DFT results

formula, space group, theory, remark, enthalpy of mixing ΔH_mix from the P63/mmc end members TiO2 and GeO2 [meV atom⁻¹]
TiGeO4, P6_3mc, DFT-PBEsol, doubtful: the cell and its end members may not have kept one structure, -55.07